Calculated properties

MoTe2 (molybdenum telluride), freestanding sheet, bilayer, one layer rotated by 180°, Te at the hollow site by HSE06@PBE => electron affinity χ 3.47 eV
BiSbSTe2, freestanding sheet, two monolayers stacked with a 180° twist, tellurium above tellurium by HSE (remark: doubtful) => electron affinity χ 4.16 eV
InSe (indium selenide), freestanding sheet by HSE => electron affinity χ 4.06 eV
BiSbSeTe2, sheet by PBE+D3(BJ) (remark: doubtful) => electron affinity χ 4.33 eV
CdF2, sheet, two layers, turned 180°, F over F by PBE+D3(BJ) => electron affinity χ 5.15 eV
ZrSSe, freestanding sheet, 180°-twisted bilayer, S-on-Zr stacking by PBE+D3(BJ) (remark: doubtful) => electron affinity χ 5.28 eV
AsSbSe2Te, freestanding sheet, 180°-twisted bilayer, Se-on-Te stacking by HSE03 (remark: doubtful: the k-points may have missed a band edge, or a crossing of bands) => electron affinity χ 4.60 eV
Bi2Se2Te, sheet by PBE+rVV10L => electron affinity χ 4.76 eV
InS (indium sulfide), freestanding sheet, bilayer, one layer rotated by 180°, S at the hollow site by DFT-LDA => electron affinity χ 5.10 eV
WSeTe, sheet, two layers, parallel, Te over a hollow by PBE+D3(BJ) (remark: doubtful) => electron affinity χ 4.32 eV
PtSSe, freestanding sheet by GGA-PBE (remark: doubtful) => electron affinity χ 3.98 eV
GaS (gallium sulfide), freestanding sheet, parallel-stacked bilayer, S on top of Ga by HSE06@PBE => electron affinity χ 3.66 eV
InGaS2 (indium gallium sulfide), freestanding sheet, bilayer, one layer rotated by 180°, S at the hollow site by HSE06@PBE (remark: doubtful) => electron affinity χ 3.96 eV
HfSe2 (hafnium selenide), freestanding sheet, 180°-twisted bilayer, Se-on-Hf stacking by PBE0@PBE (remark: doubtful) => electron affinity χ 4.42 eV
Zn2PBr, freestanding sheet, 180°-twisted bilayer, Br-on-P stacking by revPBE+D3(BJ) (remark: doubtful) => electron affinity χ 3.92 eV
WS2, sheet, two layers, turned 180°, S over W by PBE+D3(BJ) => electron affinity χ 3.91 eV
InGaSeTe, sheet, two layers, turned 180°, Se over In by PBE+D3(BJ) (remark: doubtful) => electron affinity χ 4.57 eV
GeScSbSe4, freestanding sheet, parallel bilayer, Se-on-Se stacking by DFT-LDA => electron affinity χ 5.11 eV
SnSb2Se2Te2, sheet by PBE+D3(BJ) (remark: doubtful) => electron affinity χ 4.61 eV
PbI2, sheet, two layers, parallel, I over a deeper I by HSE03 => electron affinity χ 3.69 eV
CdCl2, sheet, two layers, turned 180°, Cl over Cl by DFT-LDA => electron affinity χ 4.26 eV
InGaO2 (indium gallium oxide), freestanding sheet, bilayer, one layer rotated by 180°, O at the hollow site by GGA-PBE (remark: doubtful: the smearing may have much effect on the result) => electron affinity χ 7.11 eV
In2SeS, sheet, two layers, turned 180°, Se over In by PBE+D2 (remark: doubtful) => electron affinity χ 4.85 eV
MnBi2Te4 (manganese bismuth telluride), freestanding sheet, parallel bilayer, Te-on-Te stacking by vdW-DF-cx => electron affinity χ 3.89 eV